formula & space group & case & functional & remark & result \\
\hline
Cu$_{3}$AsS$_{4}$ & P-43m & P on the Cu site, 1 in every 12 substituted & DFT-PBEsol & - & mean density of states in a window of roughly ±0.4 eV centred on E$_{F}$ 0.338 states/eV per atom \\
Hf$_{2}$TiPd$_{2}$Ni$_{2}$Sb$_{4}$ & P1 & - & r2SCAN+rVV10 & - & mean density of states in a window of roughly ±0.4 eV centred on E$_{F}$ 0.356 states/eV per atom \\
PdSe$_{2}$ (palladium diselenide) & Pa-3 & Nb on the Pd site, 1 in every 8 substituted & DFT-PBEsol & - & mean density of states in a window of roughly ±0.4 eV centred on E$_{F}$ 0.606 states/eV per atom \\
KTiF$_{2}$Cl$_{2}$ & P4/mmm & Ba on the K site, 1 in every 4 substituted & DFT-r2SCAN & - & mean density of states in a window of roughly ±0.4 eV centred on E$_{F}$ 0.273 states/eV per atom; spin polarization ratio near the Fermi energy 99.91 %; net spin magnetization integrated over the cell 5 μ_B; largest single-site spin moment (m$_{max}$) 0.946 μ_B \\
TiNb$_{2}$Mo$_{3}$ & P4/mmm & Ta on the Nb site, 1 in every 8 substituted & r2SCAN+rVV10 & - & mean density of states in a window of roughly ±0.4 eV centred on E$_{F}$ 1.018 states/eV per atom \\
ZrRh$_{5}$Si & P4/mmm & Pd on the Rh site (11-fold site), 1 in every 20 substituted & DFT-PBEsol & - & mean density of states in a window of roughly ±0.4 eV centred on E$_{F}$ 0.855 states/eV per atom \\
Cu2GeTe3 & Fdd2 & neutral Te vacancy (site 3 of 3), 24-atom cell & r2SCAN+SOC & - & mean density of states in a window of roughly ±0.4 eV centred on E$_{F}$ 0.337 states/eV per atom \\
InAl5P4Sb2 & P3m1 & neutral In-on-P antisite (site 4 of 4), 48-atom cell & r2SCAN-L & - & mean density of states in a window of roughly ±0.4 eV centred on E$_{F}$ 0.147 states/eV per atom \\
Au$_{3}$Mg$_{2}$Cu$_{2}$ & I4mm & - & r2SCAN+SOC & - & mean density of states in a window of roughly ±0.4 eV centred on E$_{F}$ 0.301 states/eV per atom \\
Sr$_{3}$ZrAl$_{2}$O$_{9}$ & P-3m1 & - & DFT-PBEsol & - & mean density of states in a window of roughly ±0.4 eV centred on E$_{F}$ 0.561 states/eV per atom \\
Zn$_{7}$Al & Fm-3m & neutral vacancy on the Al sublattice, supercell of 32 atoms & DFT-r2SCAN & doubtful & mean density of states in a window of roughly ±0.4 eV centred on E$_{F}$ 0.317 states/eV per atom \\
Zr$_{2}$ZnN & P6$_{3}$/mmc & - & DFT-PBEsol & - & mean density of states in a window of roughly ±0.4 eV centred on E$_{F}$ 0.550 states/eV per atom \\
HfPtNi4 & F-43m & - & OFR2 & - & mean density of states in a window of roughly ±0.4 eV centred on E$_{F}$ 1.095 states/eV per atom \\
ZrMoZn$_{4}$ & F-43m & neutral Zr on the Zn site, supercell of 24 atoms & r2SCAN+SOC & doubtful: the average over energy may be far from the value at the Fermi level itself, and can even change the other way & mean density of states in a window of roughly ±0.4 eV centred on E$_{F}$ 0.532 states/eV per atom \\
Ir$_{2}$RhPt & P4/mmm & neutral Pt on the Rh site, supercell of 32 atoms & HSE12s & - & mean density of states in a window of roughly ±0.4 eV centred on E$_{F}$ 0.997 states/eV per atom \\
La$_{2}$IrPd$_{3}$Ga$_{4}$ & P-4m2 & - & DFT-r2SCAN & - & mean density of states in a window of roughly ±0.4 eV centred on E$_{F}$ 0.607 states/eV per atom \\